Simulation summary

At the harmonic transition-state theory on RPBE//rev-vdW-DF2 level, SiHCl3* dissociation to SiCl3* + H* on the (111) face of Si-terminated NiSi2 carrying 7.8 CO per nm² (A = 1.15 nm²) (remark: the surface itself rearranges; the layer rearranges into a lower form than its reference; the layer has a lower arrangement that the search missed; counts from the reactant's rearranged layer; the top may be too high, as its layer is in a higher form than the reactant's; the layer is metastable; only an estimate, as no saddle converged; may be too fast, as any rise to the separated fragments isn't counted; the reactant is unbound in this method, so this means little) shows a log10 of the forward rate coefficient in s⁻¹ at 200 °C of 1.2, a log10 of the forward rate coefficient in s⁻¹ at 300 °C of 3.0 and a log10 of the forward rate coefficient in s⁻¹ at 400 °C of 4.3.

According to r2SCAN+rVV10, the band of the Hf-O stretch of O bonded to C and Hf (mixed with the O-C stretch of CH3 bonded to O; 2 modes per cell) at the reacting site before the step O-Hf(OMe)3* + H2S → O-Hf(OMe)2(SH)* + MeOH (earlier: Hf(OMe)4 monomer binds at O-H and loses OMe as MeOH) on α-cristobalite SiO2(101) surface with 4.9 single silanol groups per nm² (simulation cell of 1.6 nm²) (remark: such values missed their lab check in r2SCAN+rVV10; less sure, as it couples to atoms that were held) has an ω_harm (lowest mode of the band) of 482 cm^-1, a harmonic frequency ω of the band's highest-frequency mode of 503 cm^-1, a harmonic wavenumber ν̃ probed by a surface-normal electric field of 496 cm^-1 and a harmonic wavenumber ν̃ probed by an in-plane electric field of 485 cm^-1.

At the r2SCAN+rVV10 on rev-vdW-DF2 geometries level, an ordered monolayer of the phosphonic acid C7H9O3P (R-PO(OH)2 → RPO3H* + H*, R = benzyl, H* on a surface anion) on bare monoclinic HfO2(001) (remark: this kind of calculation missed its lab check; at one density or more, includes a rearrangement of the surface; at one density or more, protons moved, so the layer isn't quite the equation's product) shows a most favorable packing density by energy per molecule (2.53 or 3.79) of 2.53 molecules/nm².

At the r²SCAN level, a Ga atom (bonded to 4 O; 3.66 Å from the defect) at an O vacancy (charge 0; the missing O was bonded to 2 Ga and 1 Zn; nearest metals Ga at 1.6 Å, Ga at 1.9 Å, Zn at 2.6 Å, Ga at 3.0 Å and Ga at 3.1 Å) in a-In–Ga–Zn–O with cation ratio In:Ga:Zn = 1:2:1 (remark: not checked against measurements; a learned potential made the glass; with the core hole its sign may differ) shows an initial-state Ga 1s core-level binding energy shift relative to the Ga average in the defect-free film of 0.06 eV and a defect-induced initial-state shift in the Ga 1s binding energy of the same atom of -0.25 eV.

At the HSE06 level, oxygen interstitial in melt-quenched amorphous InGaZnO4 (270 K/ps) (remark: a learned potential made the glass; not checked against measurements, and a related check on crystals missed) shows a SD over sites of the (0/-2) CTL above the VBM of 0.22 eV.

According to r2SCAN molecular dynamics, one impact of a neutral 15 eV Ar atom on F-modified Si(100) (13.5 F nm⁻² added to the bare p(2×2) buckled-dimer reconstruction) (normal incidence, impact parameters 0.72 Å to F (1.0 Å above the surface) and 1.81 Å to Si (0.2 Å below), slab at 0 K, depth measured from the topmost host atom, positive inward) (remark: one trajectory, not a mean) has a slab kinetic energy at 80.7 fs of 5.58 eV, a slab kinetic energy at 113.7 fs of 4.12 eV, a slab kinetic energy at 146.6 fs of 5.90 eV, a slab kinetic energy at 206.5 fs of 5.45 eV, a slab kinetic energy at 236.5 fs of 5.37 eV and a slab kinetic energy at 278.3 fs of 5.06 eV.

At the r2SCAN+rVV10 level, the band of the Ir-O stretch of O bonded to Ir and Mo (one mode per cell) at the reacting site after the step MoOCl4 → MoOCl3* + Cl* on bare Ir(111) (1.0 nm² cell) (remark: such values missed their lab check in r2SCAN+rVV10; the product may have lower forms) shows a harmonic vibrational wavenumber ν̃ of 422 cm^-1.

According to r2SCAN on r2SCAN+rVV10 geometries, a C atom (bonded to H and 2 N; C-N 1.33 Å) of intact adsorbed 1,2,4-triazole on (001)-oriented anatase TiO2 after surface hydroxylation (4.7 × 10¹⁴ terminal OH groups/cm²) (0.78 nm⁻² coverage) (remark: the real surface's full reconstruction is left out) has a Bader atomic charge q(C) in the electronic ground state of 1.17 e, a final-state Bader charge of C, including the core-hole charge of -0.18 e and a core-hole-induced increase in the adsorbate's Bader electron count (overestimates CT) of 0.14.